Simulation summary

r2SCAN predicts that NbTiSi$_{2}$P$_{2}$ in P4mm, no. 99 has a mean imaginary dielectric constant ε₂ due to interband transitions at wavelengths of 800 to 2500 nm of 16.
r2SCAN predicts that SrRhZn2Ga in P4/mmm has a mean imaginary dielectric constant ε₂ due to interband transitions at wavelengths of 800 to 2500 nm of 5.8.
r²SCAN+rVV10 gives Pd$_{2}$Ba$_{3}$Sb$_{3}$ in Cmcm, no. 63 a mean imaginary dielectric constant ε₂ due to interband transitions at wavelengths of 800 to 2500 nm of 8.1.
r2SCAN predicts that Pd6AuBi in P4/mmm has a mean imaginary dielectric constant ε₂ due to interband transitions at wavelengths of 800 to 2500 nm of 52.
r²SCAN+rVV10 predicts that Y$_{2}$GeSe in R$\bar{3}$m, no. 166 has a mean imaginary dielectric constant ε₂ due to interband transitions at wavelengths of 800 to 2500 nm of 13.
r2SCAN gives NbTi$_{2}$Ge$_{6}$ in C222, no. 21 a mean imaginary dielectric constant ε₂ due to interband transitions at wavelengths of 800 to 2500 nm of 31.
r2SCAN predicts that AlAu$_{6}$Pd in Amm2, no. 38 has a mean imaginary dielectric constant ε₂ due to interband transitions at wavelengths of 800 to 2500 nm of 46.
r2SCAN gives Sr2AgZn3Sn4 in P-4m2 a mean imaginary dielectric constant ε₂ due to interband transitions at wavelengths of 800 to 2500 nm of 23.